DFT results

α-niobium(IV) oxide (I4_1/a), hydrogen-on-oxygen substitution (H_O), 16f position, CN = 3 (Nb), average neighbour distance 2.04 Å by DFT-HSE06 (remark: may be too shallow; a charge may not be stable; this method missed its lab check on levels) => E_ZPL (hole capture, initial charge 0) 1.13 eV, lattice relaxation energy for hole capture by the 0 charge state 0.56 eV, mean phonon energy ħω for hole capture at q = 0 69 meV, lower bound on the Huang–Rhys factor S for hole capture in charge state 0 8.1, classical barrier height Eb for nonradiative h⁺ capture at q = 0 0.14 eV, Eem (radiative h⁺ capture, initial charge 0) 0.57 eV